DFT results

short-circuited W(110)/Pca2_1-Hf0.5Zr0.5O2(001)/W(110) heterostructure, 8 cation planes thick, ordered alloy, bcc W strained to fit the film, abrupt single-domain model, polarization counted from cubic fluorite, with W in place of all the outermost cations and 1 O added for each outermost cation at its top interface, polarized away from the top interface, at the interface that the polarization points away from / r2SCAN+rVV10 (remark: not checked against measurements; the film became distorted at an interface; the film reconstructed here) / areal density of O(film)–W(electrode) contacts 24.0 per nm² / closest O(film)···W(electrode) contact 1.98 Å / average O(film)–W(electrode) contact distance 2.14 Å / surface density of atomic contacts between the film's tungsten and the electrode's tungsten 27.8 per nm² / shortest W(film)–W(electrode) distance 2.75 Å / avg. film-to-electrode W–W contact length 3.37 Å
a shorted capacitor of polar (Pca21) ZrO2 (001) between W(110) electrodes, 4 cation planes thick, bcc W strained to fit the film, abrupt single-domain model, polarization counted from cubic fluorite, at the interface that the polarization points toward / r2SCAN+rVV10 (remark: not checked against measurements) / areal density of O(film)–W(electrode) contacts 8.8 per nm² / closest O(film)···W(electrode) contact 2.01 Å / average O(film)–W(electrode) contact distance 2.08 Å / areal density of Zr(film)–W(electrode) contacts 28.8 per nm² / closest Zr(film)···W(electrode) contact 2.83 Å / average Zr(film)–W(electrode) contact distance 3.25 Å